1. Pd5AuC2 in C2: r²SCAN density 11.54 g/cm³, avg. NN distance r_NN 2.068 angstrom, length of lattice vector a 9.041 angstrom, unit cell dimension b 5.060 angstrom, unit cell dimension c 5.557 angstrom, angle β between the conventional lattice vectors a and c 121.5 deg